Computed values

- C₁₂H₁₂CuN₂O₈ (P1̄, no. 2): r²SCAN+rVV10 m(N) 0.05 μB, m(Cu) 0.69 μB